DFT results

formula  system  functional  remark  result
CH3CH(CH3)NCH2* → CH3CH(CH3)NCH* + H* on Ni/Si-terminated NiSi(111)  -  harmonic transition-state theory on rev-vdW-DF2  this method missed its lab check on barriers  log10(k_1/s⁻¹), forward step, T = 200 °C 6.3; log10(k_1/s⁻¹), forward step, T = 300 °C 7.6; log10(k_1/s⁻¹), forward step, T = 400 °C 8.5; log10(k_rev/s⁻¹) at 300 °C, per site at unit coverages 7.1; log10 of the fraction of gas-phase collisions with the surface that lead to reaction at 300 °C 0.0
second transition state of Al-O bond breaking during aqueous etching of Al2O3 with HF (modeled by the Al(OH)F(H2O)-OAl(OH)2(H2O) cluster)  3 further explicit waters, etchant at 1 mol/L, a path on which the metal first binds the new group; at this point: Al-O breaks  ωB97M-V/SMD//B3LYP-D4  -  WBI(Al–O_leaving) 0.09; partial charge on the central Al from IAO population analysis 1.56 e; IAO atomic charge on the departing O atom -0.90 e